Computed values

When a neutral Al-on-Ni antisite defect in MgRuNiAl (No. 216) (pure-element reservoirs, 32-atom supercell) is calculated with HSE06 hybrid DFT (remark: doubtful: it includes the strain energy of another functional's geometry), the defect formation energy is 0.14 eV.

When a neutral Sc vacancy in YScTe (No. 129) (pure-element reservoirs, 24-atom supercell) is calculated with HSE06 hybrid DFT (remark: doubtful: it includes the strain energy of another functional's geometry), the defect formation energy is -0.24 eV.